r2SCAN predicts that Y2CuAl3 in R-3m, rhombohedral (remark: the crystal is unstable) has an energy given off on taking up solid Al of 0.75 eV per Al atom.
r2SCAN gives Zr2Al in I4/mcm, tetragonal (remark: the crystal is unstable) an energy given off on taking up solid Al of 1.44 eV per Al atom.